First-principles data

trigonal In$_{2}$AlN$_{3}$ in P3m1, No. 156, neutral oxygen in an interstitial position, 24-atom supercell, elemental reference states
functional: MACE-MPA-0 (machine-learned potential)
formation enthalpy: -0.57 eV